{"compound": "GaMgPd", "system": "(10-10) surface slab, thickness ≈ 8 Å, indices referred to the ordered cell, Y substituted for the outermost Ga", "method": "MS0", "DOS within ~0.2 eV of E_F [states/eV per atom]": 0.470}
{"compound": "(001) orthorhombic Ru6Ti5W surface", "space_group": "Immm, orthorhombic", "system": "19.4 Å thick film", "method": "r2SCAN+SOC", "DOS within ~0.2 eV of E_F [states/eV per atom]": 0.556}
{"compound": "(101) tetragonal MoV surface", "space_group": "P4/nmm, tetragonal", "system": "10.9 Å thick film", "method": "HSE06", "DOS within ~0.2 eV of E_F [states/eV per atom]": 0.595}
{"compound": "GaMgRu", "system": "(100) surface slab, thickness ≈ 10 Å, indices referred to the ordered cell, Zn substituted for the outermost Ga", "method": "HISS", "DOS within ~0.2 eV of E_F [states/eV per atom]": 0.339}
{"compound": "(11-20) rhombohedral InS6Ti3 surface", "space_group": "R-3, rhombohedral", "system": "5.8 Å thick film", "method": "r2SCAN+D3(BJ)-ATM", "DOS within ~0.2 eV of E_F [states/eV per atom]": 0.547}
{"compound": "(001) orthorhombic CoGe2La surface", "space_group": "Cmcm, orthorhombic", "system": "6.3 Å thick film", "method": "LDA", "DOS within ~0.2 eV of E_F [states/eV per atom]": 0.798}
{"compound": "(11-20) trigonal Co2Ge2NiPd surface", "space_group": "P3m1, trigonal", "system": "6.0 Å thick film", "method": "PBEsol", "DOS within ~0.2 eV of E_F [states/eV per atom]": 0.903, "spin polarization around the Fermi energy [%]": -28.25, "largest on-site spin moment [μB]": 0.936}
{"compound": "(100) tetragonal Cd2Cu9Pr surface", "space_group": "P4/mbm, tetragonal", "system": "8.3 Å thick film", "method": "vdW-DF2", "DOS within ~0.2 eV of E_F [states/eV per atom]": 0.806, "spin polarization around the Fermi energy [%]": 58.18, "largest on-site spin moment [μB]": 2.121}
{"compound": "LaSc2In3", "space_group": "P4/mmm", "system": "(110) surface, 10.2 Å film", "method": "r2SCAN", "DOS within ~0.2 eV of E_F [states/eV per atom]": 0.713}
{"compound": "orthorhombic BiNiTe", "space_group": "Pmn2_1, orthorhombic", "method": "MS-B86bl", "DOS within ~0.2 eV of E_F [states/eV per atom]": 0.600}
{"compound": "Zr2N", "space_group": "I41/amd", "system": "(001) surface, 9.5 Å film", "method": "r2SCAN+SOC", "DOS within ~0.2 eV of E_F [states/eV per atom]": 0.464}
{"compound": "Mn2CoAl2B2", "space_group": "Cmmm", "system": "(100) surface, 7.1 Å film", "method": "HSE06", "DOS within ~0.2 eV of E_F [states/eV per atom]": 0.200, "spin polarization around the Fermi energy [%]": 15.36, "largest on-site spin moment [μB]": 3.686}
{"compound": "(100) tetragonal CaInMg surface", "space_group": "P4/nmm, tetragonal", "system": "4.4 Å thick film", "method": "r2SCAN", "DOS within ~0.2 eV of E_F [states/eV per atom]": 0.713}
{"compound": "(100) tetragonal PRuSr surface", "space_group": "P4/nmm, tetragonal", "system": "10.0 Å thick film", "method": "PBEsol", "DOS within ~0.2 eV of E_F [states/eV per atom]": 0.800}
{"compound": "(11-20) hexagonal Ag3Cu surface", "space_group": "P-6m2, hexagonal", "system": "7.0 Å thick film", "method": "HSEsol", "remark": "doubtful: the cells may differ in a second way, such as a distortion that only some of them made, so their differences needn't come from the stated change", "DOS within ~0.2 eV of E_F [states/eV per atom]": 0.248}
{"compound": "Ge6NbTi2", "system": "(001) surface slab, ~14 Å thick ({0001} of the parent hexagonal lattice), outermost Ti replaced by Zr", "method": "r2SCAN", "DOS within ~0.2 eV of E_F [states/eV per atom]": 0.475}
{"compound": "MnFeAs", "space_group": "F-43m", "experiment": "MnFeAs (tetragonal, P4/nmm): ordered moment 3.6 μB (for Mn, 290 K)", "method": "MS-PBEl", "remark": "doubtful", "DOS within ~0.2 eV of E_F [states/eV per atom]": 0.551, "average Fermi velocity [10⁵ m/s]": 1.352, "spin polarization around the Fermi energy [%]": 99.46, "largest on-site spin moment [μB]": 2.775}
{"compound": "NbRh", "space_group": "P4/mmm", "system": "(101) surface, 11.4 Å film", "method": "r2SCAN", "remark": "doubtful: the cells may differ in a second way, such as a distortion that only some of them made, so their differences needn't come from the stated change", "DOS within ~0.2 eV of E_F [states/eV per atom]": 0.659}
{"compound": "CeN", "space_group": "Fm-3m", "system": "(110) surface, 8.8 Å film", "method": "r2SCAN", "DOS within ~0.2 eV of E_F [states/eV per atom]": 1.817}
{"compound": "EuCoGe3", "space_group": "I4mm", "method": "r2SCAN", "DOS within ~0.2 eV of E_F [states/eV per atom]": 0.714, "spin polarization around the Fermi energy [%]": 55.55, "largest on-site spin moment [μB]": 6.399}
{"compound": "Mo4Si3V", "system": "(101) surface slab, thickness ≈ 11 Å, indices referred to the ordered cell, W substituted for the outermost Mo", "method": "HISS", "DOS within ~0.2 eV of E_F [states/eV per atom]": 0.512}
{"compound": "tetragonal Al5PdRh4", "space_group": "P4/mmm, tetragonal", "method": "PBEsol", "DOS within ~0.2 eV of E_F [states/eV per atom]": 0.259, "VRH shear modulus G [GPa]": 95.29, "Young's modulus (Voigt–Reuss–Hill average) [GPa]": 247.0, "C11 [GPa]": 331.4, "C12 [GPa]": 124.4, "C13 [GPa]": 160.7}
{"compound": "(100) tetragonal AuLaPtSi2 surface", "space_group": "P4/nmm, tetragonal", "system": "6.5 Å thick film", "method": "AM05", "DOS within ~0.2 eV of E_F [states/eV per atom]": 0.548}
{"compound": "ScPt3Ga3", "space_group": "R-3", "system": "(10-11) surface, 11.0 Å film", "method": "r2SCAN", "DOS within ~0.2 eV of E_F [states/eV per atom]": 0.369}